With r2SCAN meta-GGA, we obtain for Sc₂Co₃Ir₃B₄ (scandium cobalt iridium boride) (Cmmm) an average bond length from Co to its 4 closest atoms of 2.112 Å.
Calculations on ScCoIr2B2 (Cccm) with r2SCAN meta-GGA yield an average bond length from Co to its 4 closest atoms of 2.111 Å.
Calculations on Ba2CoIr3As4 (C222) with r2SCAN meta-GGA yield an average bond length from Co to its 4 closest atoms of 2.355 Å.
With DFT (PBEsol), we obtain for Ce2FeCo3P4 (C222) an average bond length from Co to its 4 closest atoms of 2.228 Å.